{"formula": "N on O's site in amorphous InGaZnO4 of low density (5.53 g/cm³)", "case": "at an O site originally bonded to Zn at 1.96 Å, In at 2.05 Å, In at 2.07 Å", "xc": "HSE06", "remark": "a learned potential made the glass; not checked against measurements, and a related check on crystals missed; a single hole may be bound too weakly; one site in one model; includes a lasting rearrangement of the glass", "transition level below conduction band (+1/0) [eV]": 1.55, "transition level above valence band (+1/0) [eV]": 0.82}